Simulation summary

When In₂PSb (R3m, No. 160) (lattice parameters set to In₂AsSb values) is calculated with LAK, the computed electronic band gap is 0.0 eV.
We ran r²SCAN+SOC on Zn4Si3GeN8 (P1) (at 6 GPa) and found that its computed direct band gap is 3.812 eV.
We ran r2SCAN on NbS (P-6m2) and found that its Debye temperature (elastic) is 530.2 K.
We ran HSE06 on Ru2CO (I41/amd) and found that its near-Fermi-level density of states (DOS, window half-width ≈ 0.2 eV) is 0.417 states/eV per atom.
We ran r2SCAN on indium aluminum arsenide (In₃Al₂As₅) (R3m, No. 160) (lattice parameters set to In₃Al₂P₅ values) and found that its mean NN distance is 2.457 Å and its mean As-site bond distance (CN = 4) is 2.486 Å.
We ran r2SCAN on intermetallic Pd₆CuAu₂Zn₃ (Cmmm, No. 65) (at 20 GPa) and found that its cell parameter a is 3.990 Å, its b lattice parameter is 11.97 Å, its c lattice constant is 6.681 Å, its density is 13.46 g/cm³, its mean NN distance is 2.543 Å and its smallest first-neighbour distance of palladium is 2.492 Å.
We ran PET-OMAD-S (machine-learned potential) on MgZnSeTe (Cc) and found that its lowest optical-branch frequency at the BZ center (negative for an imaginary mode) is 55.92 cm^-1.
We ran optPBE-vdW on mercury gold bismuth arsenide (HgAuBi₂As₂) (Pm, No. 6) and found that its computed electronic band gap is 0.0 eV.